Calculated properties

When LaCuOSe (P4/nmm) is measured, the hole mass is 1.6 m_e (1.7e+21 carriers per cm³, 298 K, Mg-doped, degenerate p-type, epitaxial film, free-carrier absorption) and the hole mass is 1.6 m_e (film, 1.7e+21 carriers per cm³, Mg-doped, degenerate, Drude analysis with Hall data, free-carrier absorption). We ran r2SCAN on LaCuOSe (P4/nmm) and found that its hole effective mass m_h* in the (001) plane is 0.64 m0 and its hole eff. mass (c direction) is 3.3 m0.
We ran r²SCAN+rVV10 on FrLaMnSe3 (Cmcm, orthorhombic) and found that its m_h* (∥ a) is 1.7 m0, its hole eff. mass (c direction) is 4.4 m0 and its m_h* along b is 6.9 m0.
We ran r²SCAN+rVV10 on Ga2I3 (P21/c, monoclinic) and found that its m_h* along b is 0.83 m0, its hole effective mass at 4° from [10−1] is 1.0 m0 and its hole mass 24° off the bc-plane normal is 4.4 m0.
We ran r²SCAN+rVV10 on LiPdPaTe3 (P21/m, monoclinic) and found that its hole mass 3° off the bc-plane normal is 0.21 m0, its effective mass of holes at 3° to the c-axis is 2.5 m0 and its m_h* along b is 2.6 m0.
When C16H16N2O4 (P-1) is calculated with r²SCAN+rVV10, the hole effective mass m_h* at 11° from [010] is 1.9 m0, the hole effective mass at 12° from the a axis is 5.3 m0 and the hole effective mass perpendicular to the ab plane is 25 m0.
We ran r²SCAN+rVV10 on Rb2Ca(SeO3)2 (R-3m, rhombohedral) and found that its hole effective mass m_h* in the (001) plane is 2.7 m0 and its hole eff. mass (c direction) is 0.88 m0.
We ran r2SCAN on Ra2AmF8 (C2/m, monoclinic) and found that its m_h* along b is 2.1 m0.
We ran r²SCAN+rVV10 on (NH4)2SrFe(CN)6·2H2O (C2/c, monoclinic) and found that its hole effective mass at 16° from the a axis is 7.5 m0, its m_h* along b is 12 m0 and its hole effective mass at 16 degrees from the direction perpendicular to the ab plane is 16 m0.
When CuMgMn3O8 (C2/m, monoclinic) is calculated with r²SCAN+U, the hole effective mass at 27 degrees from the direction perpendicular to the ab plane is 1.4 m0, the m_h* along b is 3.2 m0 and the hole effective mass at 6° from [10−1] is 18 m0.
When Ac2SiCl2 (P-3m1, trigonal) is calculated with r²SCAN+rVV10, the hole effective mass m_h* in the (001) plane is 1.3 m0 and the hole eff. mass (c direction) is 6.9 m0.
We ran r2SCAN on TaSbO4 (Pc, monoclinic) and found that its hole effective mass at 10° from [10−1] is 0.57 m0, its hole effective mass at 7° from [101] is 1.2 m0 and its m_h* along b is 3.4 m0.
When CaRuO4F (C2/m, monoclinic) is calculated with r2SCAN, the hole effective mass at 10° from the a axis is 37 m0 and the m_h* along b is 38 m0.
When Ba3Al2Se6 (C2/c) is calculated with r²SCAN+rVV10, the effective mass of holes at 3° to the c-axis is 0.65 m0, the m_h* along b is 2.3 m0 and the hole mass 3° off the bc-plane normal is 3.6 m0.
When AgTa3O8 (Ibam, orthorhombic) is calculated with r2SCAN, the m_h* along b is 2.3 m0, the m_h* (∥ a) is 5.6 m0 and the hole eff. mass (c direction) is 6.0 m0.
We ran r²SCAN+rVV10 on Ca5O4(OH)2 (P-3m1, trigonal) and found that its hole effective mass m_h* in the (001) plane is 1.8 m0.
We ran r²SCAN+rVV10 on Ba2SiAs2 (P21/c) and found that its m_h* normal to the bc plane is 0.53 m0, its m_h* along b is 0.73 m0 and its hole eff. mass (c direction) is 0.75 m0.
We ran r2SCAN on Cs2CdH4 (Pnma) and found that its m_h* (∥ a) is 1.5 m0, its hole eff. mass (c direction) is 3.8 m0 and its m_h* along b is 8.9 m0.
We ran r2SCAN on scheelite-type LaAsO4 and found that its hole effective mass m_h* in the (001) plane is 6.2 m0 and its hole eff. mass (c direction) is 7.1 m0.
We ran r2SCAN on CsRb2Pb2F7 (C2/m, monoclinic) and found that its m_h* (∥ a) is 0.59 m0, its m_h* along b is 0.61 m0 and its hole effective mass perpendicular to the ab plane is 11 m0.
When Na3TlCl6 (C2, monoclinic) is calculated with r²SCAN+rVV10, the hole effective mass at 3° from [101] is 1.4 m0, the m_h* along b is 5.1 m0 and the hole effective mass at 2° from [10−1] is 8.4 m0.
We ran r2SCAN on La2N2Se (C2/c, monoclinic) and found that its m_h* along b is 0.31 m0, its hole effective mass at 14° from [10−1] is 1.3 m0 and its hole effective mass at 26° from [101] is 7.2 m0.
We ran r2SCAN on Ho2(C2O4)(HPO3)2·4H2O (P-1, triclinic) and found that its effective mass of holes at 10° to the c-axis is 5.3 m0 and its hole effective mass at 26° from [1−1−1] is 30 m0.
We ran r²SCAN+rVV10 on C7H5NO4 (P-1, triclinic) and found that its hole effective mass at 22° from the a axis is 1.9 m0, its hole effective mass at 5° from [10−1] is 3.8 m0 and its effective mass of holes at 9° to the ac-plane normal is 20 m0.
We ran r²SCAN+rVV10 on PtS6Cl2 (P-1, triclinic) and found that its hole effective mass at 11° from [1−11] is 0.79 m0, its hole effective mass at 23° from [11−1] is 1.5 m0 and its hole effective mass at 10° from [011] is 2.3 m0.